DFT results

When Cs2Rb5In2Br9 (space group Amm2) is calculated with r²SCAN+rVV10, the calculated density is 3.47 g/cm³, the ΔE vs. competing phases is 87 meV/atom and the E_coh per atom is 2.99 eV atom⁻¹.
When orthorhombic LuFeO3 (space group Pnma) is calculated with r²SCANh, the formation energy from the elements is -2.9 eV atom⁻¹.